First-principles data

amorphous Al73Si16Zr11 oxide
functional: r2SCAN+rVV10
remark: a learned potential made the glass; this method failed its lab check; its conductivities tend to be low
Allen-Feldman thermal conductivity (600 K): 1.44 W/(m K)

amorphous (Ga0.57In0.43)2O3
functional: r2SCAN+rVV10
remark: a learned potential made the glass; this method failed its lab check; its conductivities tend to be low
Allen-Feldman thermal conductivity (100 K): 0.462 W/(m K)
Allen-Feldman thermal conductivity (150 K): 0.610 W/(m K)
Allen-Feldman thermal conductivity (200 K): 0.709 W/(m K)
Allen-Feldman thermal conductivity (250 K): 0.778 W/(m K)
Allen-Feldman thermal conductivity (400 K): 0.885 W/(m K)
Allen-Feldman thermal conductivity (500 K): 0.917 W/(m K)